Compound	System	Functional	Remark	Number of the slab's bonds left broken (between the atoms that remain, after relaxing)	Number of new bonds in the slab (between the atoms that remain, after relaxing)
clean (-111) surface of monoclinic HfO$_{2}$	one impact of a neutral 50 eV Ar atom, incident along the normal, on a line that passes 0.83 Å from O 1.0 Å below the top and 1.46 Å from Hf 1.5 Å below the top, slab at 0 K	r2SCAN molecular dynamics	not checked against measurements; one trajectory, not a mean	5	4